Calculated properties

Compound, System, Functional, Remark, Result
amorphous-phase InGaZnO4, "O atom (bonded to 1 In, 1 Ga and 2 Zn; 2.98 Å from the defect) at an O vacancy holding one H (charge -1; as H on metal; the missing O was bonded to 1 In and 3 Zn; nearest metals Zn at 1.7 Å, Zn at 1.9 Å, Zn at 2.6 Å, In at 3.1 Å and Ga at 3.3 Å)", r2SCAN meta-GGA, "such values missed their lab check; a learned potential made the glass; metals trap two of the electrons, and in HSE06 such forms are almost never as stable as charge +1", ¹⁷O QCC (C_Q) 2.86 MHz; quadrupolar asymmetry 0.29
amorphous In-Zn mixed oxide with a molar In-to-Zn ratio of 1:1, "O atom (bonded to 3 In at 2.07 to 2.15 Å), no defects, quench #3", HSE06 on r2SCAN geometries, such values missed their lab check; a learned potential made the glass, ¹⁷O QCC (C_Q) 2.91 MHz
amorphous In-Ga-Zn oxide (In:Ga:Zn = 5:1:3), "O atom (bonded to 2 In and 1 Ga; to 2 In, 1 Ga and 1 Zn without the defect; 2.51 Å from the defect) at an O vacancy (charge +2; the missing O was bonded to 1 Ga and 2 Zn; nearest metals Zn at 2.4 Å, Ga at 2.5 Å, Zn at 2.7 Å, Zn at 3.0 Å and Zn at 3.4 Å)", LAK on r2SCAN geometries, "such values missed their lab check; a learned potential made the glass; includes a lasting rearrangement of the glass; the sign means little, as η is near 1", ¹⁷O QCC (C_Q) -4.20 MHz
amorphous phase of In-Ga-Zn-O with 1:3:2 cation stoichiometry, "O atom (bonded to 2 Ga and 1 Zn; 2.94 Å from the defect) at an O vacancy holding one H (charge -1; as H on metal; the missing O was bonded to 2 Ga and 1 Zn; nearest metals Zn at 1.2 Å, Ga at 1.8 Å, Ga at 2.2 Å, Zn at 3.1 Å and Zn at 3.6 Å)", LAK on r2SCAN geometries, "such values missed their lab check; a learned potential made the glass; metals trap two of the electrons, and in HSE06 such forms are almost never as stable as charge +1; includes a lasting rearrangement of the glass", ¹⁷O QCC (C_Q) 4.14 MHz
amorphous phase of In-Ga-Zn-O with 4:2:3 cation stoichiometry, "O atom (bonded to 1 In, 1 Ga and 1 Zn; 3.55 Å from the defect) at an O vacancy holding two H (charge +2; as one H on metal and a hydroxyl; the missing O was bonded to 1 In, 1 Ga and 2 Zn; nearest metals Ga at 1.8 Å, Zn at 2.1 Å, In at 2.5 Å, Zn at 2.9 Å and Zn at 3.5 Å)", r2SCAN meta-GGA, "such values missed their lab check; a learned potential made the glass; the sign means little, as η is near 1", ¹⁷O QCC (C_Q) -2.95 MHz; quadrupolar asymmetry 0.97
amorphous In-Ga-Zn oxide (In:Ga:Zn = 1:1:4), "O atom (bonded to 2 In and 2 Zn; 3.09 Å from the defect) at interstitial H (charge -1; as H on metal; nearest metals In at 1.8 Å, Ga at 2.4 Å, Zn at 2.6 Å, Zn at 2.7 Å and Ga at 3.3 Å)", LAK on r2SCAN geometries, such values missed their lab check; a learned potential made the glass; usually not the lowest form at this charge, ¹⁷O QCC (C_Q) -2.02 MHz
amorphous In-Ga-Zn oxide (In:Ga:Zn = 2:2:1), "O atom (bonded to 2 In, 1 Ga and 1 Zn; 3.01 Å from the defect) at interstitial H (charge -1; as H on metal; nearest metals In at 1.9 Å, In at 2.0 Å, Ga at 2.8 Å, Ga at 3.0 Å and In at 3.3 Å)", HSE06 on r2SCAN geometries, such values missed their lab check; a learned potential made the glass; usually not the lowest form at this charge, ¹⁷O QCC (C_Q) -1.86 MHz
amorphous In-Ga-Zn oxide (In:Ga:Zn = 3:2:1), "O atom (bonded to 3 In and 1 Zn at 1.93 to 2.30 Å), defect-free, quenched sample 1", LAK on r2SCAN geometries, "such values missed their lab check; a learned potential made the glass; the sign means little, as η is near 1", ¹⁷O QCC (C_Q) -1.94 MHz
amorphous phase of In-Ga-Zn-O with 1:2:1 cation stoichiometry, "O atom (bonded to 1 In and 2 Ga; 2.90 Å from the defect) at interstitial H (charge +1; as a hydroxyl; nearest metals Ga at 2.3 Å, Zn at 2.4 Å, Ga at 2.5 Å, Zn at 2.7 Å and Ga at 2.9 Å)", HSE06 on r2SCAN geometries, such values missed their lab check; a learned potential made the glass, ¹⁷O QCC (C_Q) 4.76 MHz
amorphous phase of In-Ga-Zn-O with 4:1:1 cation stoichiometry, "O atom (bonded to 2 In and 1 Ga; 3.95 Å from the defect) at an O vacancy holding one H (charge -1; as H on metal; the missing O was bonded to 3 In and 1 Ga; nearest metals In at 1.6 Å, In at 1.7 Å, In at 2.5 Å, In at 3.3 Å and In at 3.4 Å)", HSE06 on r2SCAN geometries, "such values missed their lab check; a learned potential made the glass; it may ionize in a larger cell; metals trap two of the electrons, and in HSE06 such forms are almost never as stable as charge +1", ¹⁷O QCC (C_Q) 4.54 MHz